DFT results

With HSE, we obtain for Mn on B's site in zinc-blende BP [F-43m] a r_min(Mn–P), charge state q = +1 of 2.21 angstrom, an off-centre displacement of the Mn atom at charge +1 of 0.01 angstrom, a r_min(Mn–P), charge state q = 0 of 2.18 angstrom, an off-centre displacement of the Mn atom at charge 0 of 0.00 angstrom, a r_min(Mn–P), charge state q = -1 of 2.17 angstrom and an off-centre displacement of the Mn atom at charge -1 of 0.03 angstrom.